Computed values

crystal & space group & case & theory & work function φ [eV] \\
\hline
tetragonal La-Hf-Rh compound LaHfRh2 & P4/mmm, no. 123 & (110)-oriented surface, 9.2 Å thick film & r²SCAN+SOC & 3.16 \\
tetragonal Zr-Co-Ga compound Zr4CoGa & P4/mcc, no. 124 & (101)-oriented surface, 4.1 Å thick film & vdW-DF-C09 & 3.19 \\